Computed values

[PBE] ilmenite NaSbO3 (space group R-3), (10-11) surface, 18.0 Å film: surface energy γ = 0.92 J/m²
[r2SCAN] cobalt nickel silicide (CoNiSi4) (space group Pmmn, #59), (100) surface, film thickness 3.8 Å (remark: doubtful: it includes the strain energy of another functional's geometry): surface energy γ = 1.68 J/m²
[r2SCAN] cerium nickel gallium arsenide (CeNi2GaAs) (space group I4mm, #107), (100) surface, film thickness 6.1 Å (remark: doubtful: it includes the strain energy of another functional's geometry): surface energy γ = 1.52 J/m²
[r2SCAN+SOC] tantalum niobium nitride (TaNbN2) (space group P-6m2, #187), (11-20) surface, film thickness 7.4 Å (remark: doubtful: it includes the strain energy of another functional's geometry): surface energy γ = 2.80 J/m²
[SevenNet-l3i5 (machine-learned potential)] indium gallium antimonide (InGaSb2) (space group P3m1, #156), (11-20) surface, film thickness 6.7 Å: surface energy γ = 0.30 J/m²
[SevenNet-0 (machine-learned potential)] strontium iron arsenide (SrFe2As2) (space group I4/mmm, #139), (101) surface, film thickness 11.3 Å: surface energy γ = 0.87 J/m²
[PET-OMat-S (machine-learned potential)] cadmium chloride (CdCl2) (space group Pnnm, #58), (001) surface, film thickness 9.7 Å: surface energy γ = 0.29 J/m²
[PET-OMAD-S (machine-learned potential)] NaBiTe2 (space group R3m), (11-20) surface, 10.5 Å film: surface energy γ = 0.01 J/m²
[r2SCAN] magnesium zinc oxide (MgZn3O4) (space group R3m, #160), (11-20) surface, film thickness 6.4 Å: surface energy γ = 1.23 J/m²
[PBEsol] (11-20)-oriented 4H-ZnS surface (space group P63mc, #186), film thickness 3.8 Å: surface energy γ = 0.42 J/m²
[PBEsol] Ti2Mo2CN (space group Imm2), (100) surface, 6.3 Å film: surface energy γ = 2.24 J/m²
[MEAM (force field)] W (space group Im-3m), (110) surface, 6.7 Å film: surface energy γ = 3.39 J/m² [lab value: W (Im-3m): mean surface energy = 2.9 J/m² (crystal-vapor)]
[r2SCAN] tantalum niobium vanadium carbide (TaNb3V2C6) (space group C2/m, #12), (100) surface, film thickness 9.2 Å (remark: doubtful: it includes the strain energy of another functional's geometry): surface energy γ = 3.08 J/m²
[PBEsol] (010)-oriented Sb4Te5Se surface (space group Cm, #8), film thickness 8.5 Å: surface energy γ = 0.37 J/m²
[r2SCAN] CdS (space group P63/mmc), (10-10) surface, 6.6 Å film: surface energy γ = 0.54 J/m²
[PET-OMat-S (machine-learned potential)] gallium aluminum antimonide (GaAlSb2) (space group P3m1, #156), (11-20) surface, film thickness 8.8 Å: surface energy γ = 0.45 J/m²